Computed values

r²SCAN run on orthorhombic Au2SiS3 (#36) finished: lowest optical phonon frequency at Γ (imaginary shown as negative) = 34.49 cm⁻¹
PET-OMat-S+D3(BJ) (machine-learned potential) run on delafossite CuGaO2 (R-3m), +1% biaxial strain in the (10-10) plane, other dimensions held finished: lowest optical phonon frequency at Γ (imaginary shown as negative) = 123.5 cm⁻¹